DFT results

rhombohedral CaCoCr₃O₈ (R3̄m) was studied in DFT-r2SCAN, where its max. atomic spin moment m_s equals 2.430 Bohr magnetons.